the first intermediate in the aqueous cleavage of the Si-N bond of Si(NH2)(OH)2-NHSiH3 (a cluster model of silicon nitride) by HF (3 further explicit waters, etchant at 1 mol/L, associative path; at this point: adduct) was studied in ωB97M-V/SMD//B3LYP-D4, where its Si-N Wiberg bond order (bond to the leaving group) equals 0.76, its intrinsic atomic orbital charge on the central Si equals 1.86 e, its intrinsic atomic orbital charge on the leaving N equals -1.19 e and its Si-F Wiberg bond order (new bond) equals 0.49.
A C-on-Si antisite defect complexed with a B atom occupying a Si lattice site in 4H-carborundum (P6₃mc) (4H polytype, charge +1, C1 symmetry, local vibrational mode: the 4th highest of 5 found about its light atoms, mostly of atoms other than the defect's C and B, in a phonon gap) was studied in DFT-r2SCAN (remark: the structure may be metastable in r2SCAN; the structure changed as it relaxed; further local modes may be missing), where its share of the mode's kinetic energy (on a C 1.64 Å from the defect's B) equals 0.33, its share of the mode's kinetic energy (on a C 1.63 Å from the defect's B, the higher in share of 2 such) equals 0.21, its share of the mode's kinetic energy (on the defect's B) equals 0.07 and its share of the mode's kinetic energy (on a C 1.63 Å from the defect's B, the lower in share of 2 such) equals 0.04.
the gas-phase dissociative ionization e⁻ + GaMe2(CH2SiMe3) → GaMe(CH2SiMe3)⁺ + CH3 + 2 e⁻ was studied in r²SCAN-D4//ωB97X-D3(BJ) (remark: not checked against measurements), where its thermochemical threshold energy at 0 K equals 8.66 eV.
Within PBE0-D3(BJ)//ωB97X-D3(BJ), dissociative ionization of gaseous SiHClI₂ into SiHClI + I⁺ + 2 e⁻ by electron impact (remark: not checked against measurements) is found to have a thermochemical threshold energy at 0 K of 13.38 eV.
Within ωB97M-V//ωB97X-D3(BJ), gaseous MoBr4 (name: molybdenum tetrabromide) (remark: not checked against measurements; unsure, as CCSD(T) disagrees) is found to have a vertical ionization energy of 8.76 eV.
a perovskite-type SrTiO₃/CaTiO₃ superlattice with (111) interfaces (alternating layers 2 and 2 cation planes thick, no external stress, P1 structure, pseudocubic setting with a ≤ b ≤ c) was studied in r²SCAN+rVV10 (remark: not checked against measurements; functionals disagree on whether it's polar; omits the quantum motion that keeps real SrTiO3 non-polar), where its mean polar displacement of Ti along a equals 0.004 Å, its mean polar displacement of Ti along b equals 0.011 Å and its mean polar displacement of Ti along c equals 0.013 Å.
Within LAK on r²SCAN geometries, an In atom (bonded to 6 O; 3.98 Å from the defect) at interstitial H (charge -1; as a hydroxyl; nearest metals Zn at 2.4 Å, Zn at 2.4 Å, Ga at 3.1 Å, In at 3.4 Å and Ga at 3.4 Å) in non-crystalline In–Ga–Zn oxide with [In]:[Ga]:[Zn] = 1:1:4 (remark: such values missed their lab check, which had only other elements; a learned potential made the glass; metals trap two of the electrons, and in HSE06 such forms are almost never as stable as charge +1) is found to have a quadrupole coupling C_Q of ¹¹⁵In of 331 MHz.
the reaction BHCl2* → BCl2* + H* on Ir(111) was studied in RPBE//rev-vdW-DF2 (remark: not checked against measurements), where its reaction energy (each species adsorbed separately) equals -0.78 eV.
the reaction Ni(CH₃N(CH₃)CHCH(CH₃)O)* → Ni* + CH₃N(CH₃)CHCH(CH₃)O* on Ni/Si-terminated NiSi(111) was studied in RPBE//rev-vdW-DF2, where its activation barrier from the adsorbed reactant equals 0.75 eV.
A Zn atom occupying a Sc lattice site in ordered Sc₀.₁₂₅Al₀.₈₇₅N (Cm) (atomically ordered alloy) was studied in DD-RSH-CAM (remark: this charge state isn't settled), where its distance from the Zn atom to its nearest neighbour, N (charge +3) equals 1.85 Å, its displacement of the Zn atom from the lattice site (charge +3) equals 0.46 Å, its distance from the Zn atom to its nearest neighbour, N (charge +1) equals 1.91 Å and its displacement of the Zn atom from the lattice site (charge +1) equals 0.12 Å.
Within r²SCAN+rVV10, a wurtzite Al₀.₆₇Sc₀.₃₃N(0001) capacitor with short-circuited Pt(111) electrodes (8 cation planes thick, ordered alloy with zigzag chains of the rarer cation, at +1% biaxial strain, fcc Pt strained to fit the film, abrupt single-domain model) (remark: not checked against measurements) is found to have a lower principal strain of the electrode to fit the film (positive if tensile) of 2.3 % and a higher principal strain of the electrode to fit the film (positive if tensile) of 2.8 %.
The mean line of the regular O atoms inside the amorphous SiO2 in a stack of SiO₂ on the Si₃N₄ substrate was studied in HSE06 ΔSCF (remark: one small model of the interface), where its core-level O 1s binding energy (from the valence band maximum of amorphous Si3N4, calibrated to one measured line) equals 530.97 eV.